Sr$_{2}$MnS$_{4}$ [I4/mmm, No. 139], +1.2% biaxial strain parallel to (001) by DFT-PBEsol (remark: doubtful) → strain energy 2.094 meV atom⁻¹
SnSi$_{4}$C$_{5}$ [R3m, No. 160] by LAK → theoretical bandgap 1.76 eV